Calculated properties

Formula, Symmetry, System, Theory, Remark, Result
rutile titania, -, "manganese-for-titanium substitution, spin state with total moment 4 μB for defect charge -1 and 5 μB for defect charge -2", r²SCAN, depends on the cell's size; the host also self-traps holes; such energies were too low in their lab check, vertical emission energy if radiative (hole capture at charge -2) 0.97 eV
zinc-blende gallium(III) phosphide, F-43m, "rhodium-for-gallium substitution, overall spin moment 2 μB when the defect charge is 0, 3 μB when it is -1, metastable arrangement when it is 0", HSE06, such energies were too low in their lab check, vertical emission energy if radiative (electron capture at charge 0) 1.14 eV; vertical photoionization energy (electron release from charge -1) 1.51 eV; vertical emission energy if radiative (hole capture at charge -1) 0.75 eV; vertical photoionization energy (hole release from charge 0) 1.11 eV
sinoite (disilicon dinitride oxide), -, "chromium-for-silicon substitution, spin state with total moment 2 μB for defect charge 0 and 3 μB for defect charge -1", HSE06, such energies were too low in their lab check, vertical emission energy if radiative (electron capture at charge 0) 2.15 eV; vertical photoionization energy (electron release from charge -1) 4.45 eV; vertical emission energy if radiative (hole capture at charge -1) 2.15 eV; vertical photoionization energy (hole release from charge 0) 4.45 eV
monoclinic zirconium oxide, -, "chlorine-for-oxygen substitution, 3-fold Zr-coordinated O site, mean distance 2.09 Å, total magnetic moment 1 μB for q = 0 and 0 μB for q = -1", r²SCAN, one charge would lose its carrier to a band; the host also self-traps holes; such energies were too low in their lab check, vertical emission energy if radiative (hole capture at charge -1) 3.86 eV
wurtzite GaN, P63mc, "Be on Ga's site next to Ca on Ga's site, net spin 1 μB at charge -1 and 0 μB at charge -2", HSE06, the pair isn't bound at some charges; such energies were too low in their lab check, vertical emission energy if radiative (electron capture at charge -1) 1.12 eV; vertical photoionization energy (electron release from charge -2) 2.43 eV; vertical emission energy if radiative (hole capture at charge -2) 0.78 eV; vertical photoionization energy (hole release from charge -1) 2.09 eV
alpha-quartz SiO2, P3221, "vacancy of O next to a vacancy of O, net spin 0 μB at charge 0 and 1 μB at charge -1, in a metastable form at charge 0", DD-r2SCAN, such values missed their lab check, vertical emission energy if radiative (electron capture at charge 0) 0.46 eV; vertical photoionization energy (electron release from charge -1) 3.31 eV; vertical emission energy if radiative (hole capture at charge -1) 7.27 eV; vertical photoionization energy (hole release from charge 0) 10.12 eV
monoclinic hafnium dioxide, P2_1/c, "complex of the hydrogen interstitial and a sulfur-for-oxygen substitution, 3-fold Hf-coordinated O site, mean distance 2.08 Å, total magnetic moment 1 μB for q = 0 and 0 μB for q = -1", r²SCAN, one charge is never the lowest (negative U); the host also self-traps holes; such energies were too low in their lab check, vertical emission energy if radiative (hole capture at charge -1) 0.73 eV; vertical photoionization energy (hole release from charge 0) 3.84 eV
cubic diamond (carbon), -, "oxygen at a substitutional site, spin state with total moment 0 μB for defect charge 0 and 1 μB for defect charge -1", HISS, the spin is unsure; may be a broken-symmetry spin state; such values missed their lab check, vertical emission energy if radiative (electron capture at charge 0) 1.09 eV; vertical photoionization energy (electron release from charge -1) 1.61 eV; vertical emission energy if radiative (hole capture at charge -1) 4.41 eV; vertical photoionization energy (hole release from charge 0) 4.93 eV
hexagonal lanthanum(III) oxide, -, "nitrogen-for-oxygen substitution, overall spin moment 0 μB when the defect charge is +7, 1 μB when it is +6, metastable arrangement when it is +6", DD-r2SCAN, it has rearranged away from the named sites; one charge is never the lowest (negative U); an unsure charge correction; the host also self-traps holes; such values missed their lab check, vertical emission energy if radiative (hole capture at charge +6) 2.90 eV; vertical photoionization energy (hole release from charge +7) 5.31 eV
diamond cubic silicon, -, "complex of the lithium interstitial and gold at a substitutional site, spin state with total moment 2 μB for defect charge 0 and 1 μB for defect charge -1", HISS, the spin is unsure; such values missed their lab check, vertical emission energy if radiative (electron capture at charge 0) 0.39 eV; vertical photoionization energy (electron release from charge -1) 0.63 eV; vertical emission energy if radiative (hole capture at charge -1) 0.79 eV; vertical photoionization energy (hole release from charge 0) 1.03 eV
4H-silicon carbide, P6_3mc, "complex of a chlorine-for-carbon substitution and a carbon-on-silicon antisite, on the hexagonal site of C and the quasi-cubic site of Si, magnetic moment 0 μB at charge +3 and 1 μB at charge +2, metastable configuration at charge +2", HISS, such values missed their lab check, vertical emission energy if radiative (electron capture at charge +3) 2.14 eV; vertical photoionization energy (electron release from charge +2) 2.97 eV; vertical emission energy if radiative (hole capture at charge +2) 0.71 eV; vertical photoionization energy (hole release from charge +3) 1.54 eV
zinc-blende boron nitride, -, "hydrogen interstitial, overall spin moment 1 μB when the defect charge is 0, 0 μB when it is -1, metastable arrangement when it is 0", HISS, such values missed their lab check, vertical emission energy if radiative (electron capture at charge 0) 1.03 eV; vertical photoionization energy (electron release from charge -1) 4.52 eV; vertical emission energy if radiative (hole capture at charge -1) 2.13 eV; vertical photoionization energy (hole release from charge 0) 5.62 eV
beta-silicon nitride, P6_3/m, "complex of the nitrogen vacancy and a hafnium-for-silicon substitution, 3-fold Si-coordinated N site, mean distance 1.73 Å, total magnetic moment 0 μB for q = +3 and 1 μB for q = +2, metastable configuration for q = +2", HSE06, one charge is never the lowest (negative U); such energies were too low in their lab check, vertical emission energy if radiative (electron capture at charge +3) 3.34 eV; vertical photoionization energy (hole release from charge +3) 2.42 eV
HfZrO4, Pc, "Sc on Hf's site next to a vacancy of O, on the O site with 2 Hf + 1 Zr neighbours at a mean 2.11 Å, net spin 0 μB at charge +1 and 1 μB at charge 0", HSE06, the host also self-traps holes; such energies were too low in their lab check, vertical emission energy if radiative (hole capture at charge 0) 2.95 eV; vertical photoionization energy (hole release from charge +1) 5.16 eV
bixbyite indium sesquioxide, -, "oxygen–indium divacancy, 6-fold O-coordinated In site, mean distance 2.19 Å, total magnetic moment 2 μB for q = +3 and 1 μB for q = +2", DD-r2SCAN, the same atoms are lower as another defect; such values missed their lab check, vertical emission energy if radiative (electron capture at charge +3) 1.46 eV
2H-aluminum nitride, -, "phosphorus-for-nitrogen substitution, overall spin moment 0 μB when the defect charge is +2, 1 μB when it is +1, metastable arrangement when it is +2", HSE06, a lower electronic state was found; such energies were too low in their lab check, vertical emission energy if radiative (electron capture at charge +2) 1.88 eV; vertical photoionization energy (hole release from charge +2) 3.72 eV